With DFT-PBEsol, we obtain for HfWTi3C5 (R3m) a ΔHf of -0.8 eV per atom.
With DFT-PBE, we obtain for Co3Zn2 (R-3m) (collinear AFM, moments changing sign from one (11-20) plane to the next) a density of 8.736 g/cm3 and a nearest-neighbor distance averaged over all atoms of 2.463 angstrom.